Computed values

Formula & Symmetry & System & Functional & Remark & Threshold defect concentration (lowering the lattice thermal conductivity at 300 K by 10%) [cm⁻³] & Threshold defect concentration (lowering the lattice thermal conductivity at 300 K by 50%) [cm⁻³] \\
\hline
4H-SiC & P63mc & Hf on Si's site, 4H polytype, quasi-cubic (k) Si site, neutral, averaged over directions & r²SCAN + T-matrix and Boltzmann transport & this method missed its lab check & 1e+18 & 3.1e+19 \\